According to rev-vdW-DF2, the transition state for diffusion of H into the Si-terminated hexagonal MoSi2(10-11) surface (1.4 H atoms/nm², between its most stable site up to 2.15 Å deep and that 2.15 to 4.3 Å deep) has a height of H relative to the top atomic plane of the clean surface of -2.83 Å, a d_min(H–Si) of 1.67 Å, a d_min(H–Mo) of 1.75 Å and a q_Bader(H) of -0.58 e.